At the r²SCAN level, the recoil ejection of MoCl from the surface of monolayer of MoS2, then modified (S replaced by Cl: 8.6 per nm²) (kick along the outward normal to the group MoCl as a whole with ligands that it shared with its neighbours, which has 3 Mo-S, 2 Mo-Cl and 2 Cl-Mo bonds to the surface and whose Mo lies 1.97 Å below the highest atom, 1.40 nm² cell at 0 K) shows a mean partial charge from Bader analysis on the chlorine attached to it before momentum transfer of -0.55 e, a mean partial charge from Bader analysis on the molybdenum attached to it before momentum transfer of 1.12 e and a mean partial charge from Bader analysis on the sulfur attached to it before momentum transfer of -0.53 e.